Simulation summary

At the DFT-r2SCAN level, C_Si + H near the SiO2/4H-SiC interface on the (11-20) face (6.8 Å into the 4H-SiC from interface 1) (remark: one site in one model; the same calculation in HSE06 missed its lab check) shows a transition level above valence band of 4H-SiC (+1/0) of 1.09 eV and a transition level above valence band of 4H-SiC (0/-1) of 2.25 eV.